{"compound": "SnVN2", "space_group": "R-3m", "method": "GGA-PBE", "calculated VBM–CBM gap [eV]": 0.00}
{"compound": "CeTiO2S", "space_group": "P4/mmm", "method": "GGA-PBE", "formation energy per atom [eV/atom]": -2.45}
{"compound": "Rb2VOF4", "space_group": "Cmcm", "method": "PBE+U", "lattice parameter a [Å]": 6.167, "lattice parameter b [Å]": 14.71, "c-axis lattice parameter [Å]": 6.778}
{"compound": "ordered Sn0.5Si0.5C", "space_group": "P-4m2", "system": "biaxial ε_∥ = -1%, (100) plane", "method": "WC", "calculated direct gap E_g,dir [eV]": 1.972}
{"compound": "Hf2Ge", "space_group": "I4/mcm", "system": "+1% biaxial strain in the (001) plane", "method": "GGA-PBE", "remark": "doubtful", "ΔE vs. the undeformed cell [meV per atom]": 3.209}
{"compound": "3C-SiC", "space_group": "F-43m", "method": "PET-MAD-S 1.6+D3(BJ) (machine-learned potential)", "B_0 [GPa]": 208, "expt.": "bulk modulus = 220 GPa (β)"}
{"compound": "C15 HfZn2", "space_group": "Fd-3m", "system": "shear strain of +4.5% between the [001] and [110] directions", "method": "revPBE", "calculated VBM–CBM gap [eV]": 0.00, "expt.": "unstrained HfZn2 (cubic Laves, MgCu2 type, Fd-3m): band gap = 0 eV (a metal, no gap)"}
{"compound": "zinc-blende ZnS", "space_group": "F-43m", "system": "-1.2% biaxial strain in the (001) plane", "method": "GW (G0W0 from LDA)", "calculated direct gap E_g,dir [eV]": 3.396, "expt.": "unstrained ZnS (sphalerite, F-43m): band gap = 3.7 eV (0 K)"}
{"compound": "Y8O8STe3", "space_group": "P4/mmm", "method": "GGA-PBEsol", "formation energy per atom [eV/atom]": -3.09}
{"compound": "CoPt5GeSi5", "space_group": "Pm", "method": "AM05", "remark": "doubtful: it includes the strain energy of another functional's geometry", "formation energy per atom [eV/atom]": -0.63}
{"compound": "SnWS4", "space_group": "Cm", "method": "PBE+D3(BJ)", "formation energy per atom [eV/atom]": -0.44}
{"compound": "Ti3SiO8", "space_group": "Cmmm", "method": "GGA-PBEsol", "mass density [g/cm^3]": 4.271, "average nearest-neighbor distance [Å]": 1.858, "lattice parameter a [Å]": 6.340, "lattice parameter b [Å]": 6.361, "c-axis lattice parameter [Å]": 5.778, "mean Ti-site bond distance (CN = 6) [Å]": 1.951}